Computed values

At the r²SCAN+rVV10 level, triclinic Tl$_2$SiS$_4$ (P$\bar{1}$) shows an energy of formation of -0.57 eV/atom.
According to DFT-HSE06, Pr2FeAlN4 (P21/m) (remark: 4f levels left out) has a calculated band gap of 1.25 eV.
At the DFT-r2SCAN level, orthorhombic ScGe$_2$(010) surface (Cmcm) shows a work function of 4.89 eV.
At the Boltzmann equation in r²SCAN level, monoclinic CdSiO$_3$ (P2$_1$/c) (temperature: 300) shows a mean width of the phonons, as a share of their frequency, in r2SCAN at 300 K of 3.5 % and a share of the lattice thermal conductivity that is tunnelling between modes in r2SCAN at 300 K of 30 %.
At the Boltzmann equation in r²SCAN level, PbLuCuSe2S (Pnma) (temperature: 300) shows a mean lattice thermal conductivity in r2SCAN at 300 K of 0.57 W/(m K), a mean width of the phonons, as a share of their frequency, at 300 K by the Boltzmann equation in r2SCAN of 6.72 % and a share of the lattice thermal conductivity that is tunnelling between modes at 300 K by the Boltzmann equation in r2SCAN of 28.49 %.
According to DFT-r2SCAN, Sc5MoTcC7 (Amm2) has a volume of 12.5 Å³/atom.
At the r²SCAN+rVV10 level, orthorhombic Y$_3$InTe$_2$ (Immm) shows an energy of formation of -1.27 eV/atom.
According to DFT-r2SCAN, tetragonal Mn$_2$Co$_7$Ge$_3$(100) surface (I4/mmm) has a work function of 4.60 eV.